formula & case & theory & remark & result \\
\hline
reaction Rh(acac)(cod)* → Rh(cod)* + acac* on Rh(111) precovered with 10.2 Si per nm² & 1.57 nm² cell, acac: acetylacetonate, cod: 1,5-cyclooctadiene & harmonic transition-state theory on optB88-vdW//rev-vdW-DF2 & the same calculation in rev-vdW-DF2 missed its lab check on clean surfaces' barriers; only an estimate, as no saddle converged; may be too fast, as any rise to the separated fragments isn't counted & log10 of the reaction probability per collision from the gas (300 °C) 0.0 \\
reaction Ru(hfac)2(CO)2* → Ru(hfac)2(CO)* + CO* on Ru(0001) precovered with 5.0 O per nm² & 1.59 nm² cell, hfac: hexafluoroacetylacetonate & harmonic transition-state theory on r2SCAN+rVV10//rev-vdW-DF2 & the same calculation in rev-vdW-DF2 missed its lab check on clean surfaces' barriers; any barrier to entering the layer is left out; may be too fast, as any rise to the separated fragments isn't counted & log10 of the reaction probability per collision from the gas (300 °C, if the layer doesn't block it) 0.0 \\
H$_2$O(ads) → OH(ads) + H(ads) on Ir(111) with 1.9 nm⁻² of preadsorbed hexafluoroacetylacetonate & 1.61 nm² cell, hfac: hexafluoroacetylacetonate & harmonic transition-state theory on r2SCAN+rVV10//rev-vdW-DF2 & the same calculation in rev-vdW-DF2 missed its lab check on clean surfaces' barriers; the layer rearranges into a higher form than its reference, and a lower one may exist; any barrier to entering the layer is left out & log10 of the reaction probability per collision from the gas (300 °C, if the layer doesn't block it) -2.5 \\
SiCl$_4$(ads) → SiCl$_3$(ads) + Cl(ads) on WSi$_2$(112) (tetragonal, Si termination, O precoverage 2.4 nm⁻²) & 1.24 nm² surface supercell & harmonic transition-state theory on r2SCAN+rVV10//rev-vdW-DF2 & the same calculation in rev-vdW-DF2 missed its lab check on clean surfaces' barriers; the layer has a lower arrangement that the search missed; counts from the reactant's rearranged layer; the top may be too high, as its layer is in a higher form than the reactant's & log10 of the reaction probability per collision from the gas (300 °C, if the layer doesn't block it) -8.3 \\
HCOOH* dissociation into HCO* and OH* on Mo(321) with 3.0 preadsorbed (CH$_3$)$_3$CN per nm² & 1.67 nm² surface supercell & harmonic transition-state theory on rev-vdW-DF2 & this method missed its lab check on clean surfaces' barriers; the layer has a lower arrangement that the search missed; counts from the reactant's rearranged layer; the top may be too high, as its layer is in a higher form than the reactant's; the search may have missed a lower arrangement of the layer; any barrier to entering the layer is left out & log10 of the reaction probability per collision from the gas (300 °C, if the layer doesn't block it) 0.0 \\
adsorbed SiH$_3$CH$_3$ → adsorbed SiH$_2$CH$_3$ + adsorbed H on Ni/Si-terminated NiSi(111) bearing 1.9 Me-amd ligands per nm² & 1.54 nm² cell, Me-amd: N,N'-dimethylacetamidinate & harmonic transition-state theory on RPBE//rev-vdW-DF2 & the search may have missed a lower arrangement of the layer & log10 of the reaction probability per collision from the gas (300 °C, if the layer doesn't block it) -7.7 \\
the reaction Ti(CH3)2Cp2* → Ti(CH3)Cp2* + CH3* on Si-terminated C54-TiSi2(111) precovered with 17.6 Ti per nm² & 1.82 nm² cell & harmonic transition-state theory on optB88-vdW//rev-vdW-DF2 & the same calculation in rev-vdW-DF2 missed its lab check on clean surfaces' barriers; the program warned about an electronic state; a lower path, on which other bonds change too, may exist; only an estimate, as no saddle converged; may be too fast, as any rise to the separated fragments isn't counted & log10 of the reaction probability per collision from the gas (300 °C) 0.0 \\
reaction HCl* → Cl* + H* on Al-terminated RuAl(100) precovered with 5.6 Cl per nm² & 1.07 nm² surface supercell & harmonic transition-state theory on RPBE//rev-vdW-DF2 & the search may have missed a lower arrangement of the layer; any barrier to entering the layer is left out & log10 of the reaction probability per collision from the gas (300 °C, if the layer doesn't block it) -3.5 \\
the reaction AlCl3* → AlCl2* + Cl* on Al/Co-terminated CoAl(110) precovered with 17.6 Co per nm² & 0.91 nm² cell & harmonic transition-state theory on r2SCAN+rVV10//rev-vdW-DF2 & the same calculation in rev-vdW-DF2 missed its lab check on clean surfaces' barriers; the energy of spin polarization is rev-vdW-DF2's; no saddle was found on the path; the slab's lower magnetic state isn't used; may be too fast, as any rise to the separated fragments isn't counted; further bonds break past the saddle & log10 of the reaction probability per collision from the gas (300 °C) 0.0 \\
reaction Co(acac)3* → Co(CH3C(O)CHC(CH2)O)(acac)2* + H* on Si-terminated CoSi2(111) precovered with 6.1 H per nm² & 1.49 nm² cell, acac: acetylacetonate & harmonic transition-state theory on r2SCAN+rVV10//rev-vdW-DF2 & the same calculation in rev-vdW-DF2 missed its lab check on clean surfaces' barriers; any barrier to entering the layer is left out; may be too fast, as any rise to the separated fragments isn't counted & log10 of the reaction probability per collision from the gas (300 °C, if the layer doesn't block it) -4.6 \\
reaction AlH3(N(CH3)3)* → AlH2(N(CH3)3)* + H* on Al/Sc-terminated Al3Sc(111) precovered with 2.5 (MeCp) per nm² & 2.03 nm² surface supercell & harmonic transition-state theory on r2SCAN+rVV10//rev-vdW-DF2 & the same calculation in rev-vdW-DF2 missed its lab check on clean surfaces' barriers; the surface itself rearranges; may include a further rebuilding of the surface; may be too fast, as any rise to the separated fragments isn't counted & log10 of the reaction probability per collision from the gas (300 °C, if the layer doesn't block it) 0.0 \\
reaction Co(Me-amd)2* → Co(CH3NC(CH3)NCH2)(Me-amd)* + H* on Co/Si-terminated CoSi(100) precovered with 10.2 H per nm² & 1.56 nm² cell, Me-amd: N,N'-dimethylacetamidinate & harmonic transition-state theory on optB88-vdW//rev-vdW-DF2 & the same calculation in rev-vdW-DF2 missed its lab check on clean surfaces' barriers; the barrier may be far too high, as the path may not begin at the reactant's lowest pose; any barrier to entering the layer is left out; may be too fast, as any rise to the separated fragments isn't counted & log10 of the reaction probability per collision from the gas (300 °C, if the layer doesn't block it) -0.9 \\